First-principles data

| formula | symmetry | theory | remark | result |
|---|---|---|---|---|
| trigonal Rb2NaAlF6 | P-3m1 | SevenNet-l3i5 (machine-learned potential) | - | elastic stiffness c44 3.24 GPa; polycrystalline Poisson's ratio ν (Hill average) 0.264; longitudinal sound velocity vl (polycrystalline) 2.951 km s⁻¹; S-wave velocity of the polycrystalline material 1.672 km s⁻¹; Debye temperature (elastic) 210.2 K |
| BaRu2Sn2 | I4/mmm | SevenNet-l3i5 (machine-learned potential) | - | elastic stiffness c44 12.32 GPa; polycrystalline Poisson's ratio ν (Hill average) 0.399; longitudinal sound velocity vl (polycrystalline) 3.605 km s⁻¹; S-wave velocity of the polycrystalline material 1.475 km s⁻¹; Debye temperature (elastic) 171.8 K |
| trigonal Cs3ClI2 | P-3m1 | MACE-MPA-0 (machine-learned potential) | - | elastic stiffness c44 5.23 GPa; polycrystalline Poisson's ratio ν (Hill average) 0.299; longitudinal sound velocity vl (polycrystalline) 1.929 km s⁻¹; S-wave velocity of the polycrystalline material 1.032 km s⁻¹; Debye temperature (elastic) 90.95 K |
| rhombohedral In2Al3As4P | R3m | PET-OMAD-S (machine-learned potential) | - | elastic stiffness c44 26.87 GPa; polycrystalline Poisson's ratio ν (Hill average) 0.293; empirically estimated Vickers hardness 4.630 GPa; longitudinal sound velocity vl (polycrystalline) 4.898 km s⁻¹; S-wave velocity of the polycrystalline material 2.650 km s⁻¹; Debye temperature (elastic) 303.6 K |
| Sc3S4 | I4/mmm | PET-MAD-S 1.6 (machine-learned potential) | - | elastic stiffness c44 47.16 GPa; polycrystalline Poisson's ratio ν (Hill average) 0.210; longitudinal sound velocity vl (polycrystalline) 7.106 km s⁻¹; S-wave velocity of the polycrystalline material 4.306 km s⁻¹; Debye temperature (elastic) 523.1 K |
| hexagonal ScPtSn | P63mc | PET-MAD-S 1.6 (machine-learned potential) | - | elastic stiffness c44 44.30 GPa; polycrystalline Poisson's ratio ν (Hill average) 0.331; longitudinal sound velocity vl (polycrystalline) 3.852 km s⁻¹; S-wave velocity of the polycrystalline material 1.937 km s⁻¹; Debye temperature (elastic) 237.6 K |
| tetragonal CaMgBiH | P4/nmm | SevenNet-l3i5 (machine-learned potential) | - | elastic stiffness c44 5.34 GPa; polycrystalline Poisson's ratio ν (Hill average) 0.374; longitudinal sound velocity vl (polycrystalline) 2.975 km s⁻¹; S-wave velocity of the polycrystalline material 1.334 km s⁻¹; Debye temperature (elastic) 158.0 K |
| KNaTe | P-62m | SevenNet-l3i5 (machine-learned potential) | - | elastic stiffness c44 10.87 GPa; polycrystalline Poisson's ratio ν (Hill average) 0.277; longitudinal sound velocity vl (polycrystalline) 3.291 km s⁻¹; S-wave velocity of the polycrystalline material 1.829 km s⁻¹; Debye temperature (elastic) 185.7 K |
| HfMnGa | I4mm | DFT-LDA | - | elastic stiffness c44 78.35 GPa; polycrystalline Poisson's ratio ν (Hill average) 0.319; longitudinal sound velocity vl (polycrystalline) 4.837 km s⁻¹; S-wave velocity of the polycrystalline material 2.496 km s⁻¹; Debye temperature (elastic) 340.3 K |
| rhombohedral Ga7P5As2 | R3m | SevenNet-l3i5+D3(BJ) (machine-learned potential) | - | elastic stiffness c44 30.89 GPa; polycrystalline Poisson's ratio ν (Hill average) 0.292; empirically estimated Vickers hardness 5.386 GPa; longitudinal sound velocity vl (polycrystalline) 5.185 km s⁻¹; S-wave velocity of the polycrystalline material 2.812 km s⁻¹; Debye temperature (elastic) 339.4 K |
| tetragonal Cs2GeCl5Br | I4mm | PET-OMat-S (machine-learned potential) | - | elastic stiffness c44 5.32 GPa; polycrystalline Poisson's ratio ν (Hill average) 0.269; longitudinal sound velocity vl (polycrystalline) 2.119 km s⁻¹; S-wave velocity of the polycrystalline material 1.191 km s⁻¹; Debye temperature (elastic) 121.8 K |
| rhombohedral Hf2TiSe6 | R-3 | rVV10 | - | elastic stiffness c44 11.67 GPa; polycrystalline Poisson's ratio ν (Hill average) 0.240 |
| calcite lutetium orthoborate | R-3c | DFT (r2SCAN) | - | elastic stiffness c44 74.42 GPa; polycrystalline Poisson's ratio ν (Hill average) 0.308; longitudinal sound velocity vl (polycrystalline) 6.099 km s⁻¹; S-wave velocity of the polycrystalline material 3.209 km s⁻¹; Debye temperature (elastic) 475.6 K |
| tetragonal Zr4Au3In | P4/mmm | SevenNet-0 (machine-learned potential) | - | elastic stiffness c44 35.81 GPa; polycrystalline Poisson's ratio ν (Hill average) 0.448; longitudinal sound velocity vl (polycrystalline) 3.516 km s⁻¹; S-wave velocity of the polycrystalline material 1.075 km s⁻¹; Debye temperature (elastic) 132.7 K |
| tetragonal La2RuRhGe2 | P-4m2 | PET-OMat-S (machine-learned potential) | - | elastic stiffness c44 20.69 GPa; polycrystalline Poisson's ratio ν (Hill average) 0.262; longitudinal sound velocity vl (polycrystalline) 3.754 km s⁻¹; S-wave velocity of the polycrystalline material 2.132 km s⁻¹; Debye temperature (elastic) 250.9 K |
| tetragonal InGaAlBAs4 | I-4 | PET-OMAD-S (machine-learned potential) | - | elastic stiffness c44 50.37 GPa; polycrystalline Poisson's ratio ν (Hill average) 0.276; empirically estimated Vickers hardness 5.901 GPa; longitudinal sound velocity vl (polycrystalline) 4.985 km s⁻¹; S-wave velocity of the polycrystalline material 2.772 km s⁻¹; Debye temperature (elastic) 331.5 K |
| tetragonal Ca2NiPtN | P4/mmm | PET-OMat-S (machine-learned potential) | - | elastic stiffness c44 31.11 GPa; polycrystalline Poisson's ratio ν (Hill average) 0.277; longitudinal sound velocity vl (polycrystalline) 4.707 km s⁻¹; S-wave velocity of the polycrystalline material 2.613 km s⁻¹; Debye temperature (elastic) 332.5 K |
| CaBi2O6 | P-31m | MACE-MPA-0 (machine-learned potential) | - | elastic stiffness c44 32.37 GPa; polycrystalline Poisson's ratio ν (Hill average) 0.306; longitudinal sound velocity vl (polycrystalline) 4.393 km s⁻¹; S-wave velocity of the polycrystalline material 2.321 km s⁻¹; Debye temperature (elastic) 310.5 K |
| SrCaS2 | R-3m | PET-MAD-S 1.6 (machine-learned potential) | - | elastic stiffness c44 43.75 GPa; polycrystalline Poisson's ratio ν (Hill average) 0.231; longitudinal sound velocity vl (polycrystalline) 5.772 km s⁻¹; S-wave velocity of the polycrystalline material 3.414 km s⁻¹; Debye temperature (elastic) 383.1 K |
| rhombohedral BaZnS2O8 | R-3 | MACE-MPA-0 (machine-learned potential) | - | elastic stiffness c44 27.56 GPa; polycrystalline Poisson's ratio ν (Hill average) 0.266; longitudinal sound velocity vl (polycrystalline) 4.766 km s⁻¹; S-wave velocity of the polycrystalline material 2.692 km s⁻¹; Debye temperature (elastic) 375.8 K |
| InGa5P5As | P3m1 | PET-OMat-S+D3(BJ) (machine-learned potential) | - | elastic stiffness c44 36.80 GPa; polycrystalline Poisson's ratio ν (Hill average) 0.263; empirically estimated Vickers hardness 6.399 GPa; longitudinal sound velocity vl (polycrystalline) 5.435 km s⁻¹; S-wave velocity of the polycrystalline material 3.082 km s⁻¹; Debye temperature (elastic) 366.9 K |
| rhombohedral PbMgC2O6 | R-3 | PET-OMat-S (machine-learned potential) | - | elastic stiffness c44 28.34 GPa; polycrystalline Poisson's ratio ν (Hill average) 0.318; longitudinal sound velocity vl (polycrystalline) 5.096 km s⁻¹; S-wave velocity of the polycrystalline material 2.632 km s⁻¹; Debye temperature (elastic) 382.2 K |
| tetragonal CoAg2SnTe4 | I-42m | SevenNet-l3i5 (machine-learned potential) | not the ground state | elastic stiffness c44 12.17 GPa; polycrystalline Poisson's ratio ν (Hill average) 0.413; longitudinal sound velocity vl (polycrystalline) 2.907 km s⁻¹; S-wave velocity of the polycrystalline material 1.121 km s⁻¹; Debye temperature (elastic) 120.0 K |
| RbFeSe2 | I-4m2 | SevenNet-0 (machine-learned potential) | not the ground state | elastic stiffness c44 12.71 GPa; polycrystalline Poisson's ratio ν (Hill average) 0.288; longitudinal sound velocity vl (polycrystalline) 3.071 km s⁻¹; S-wave velocity of the polycrystalline material 1.675 km s⁻¹; Debye temperature (elastic) 181.6 K |